Simulation summary

- CuAl3 (I4/mmm): r²SCAN lattice parameter along the a axis 3.887 angstrom, cell length c 7.789 angstrom
- Zr2AuAg (I4/mmm), In at the Au position (In_Au), substitution level 1/8: r²SCAN lattice parameter along the a axis 4.296 angstrom, cell length c 8.505 angstrom, mean dopant-site bond length (CN = 12) 3.059 angstrom, relative change in volume per atom 0.884 %